DFT results

Crystal, Symmetry, Functional, Cell volume per atom [Å³/atom]
NiBa3O4, "R-3c, no. 167", r²SCAN, 18.4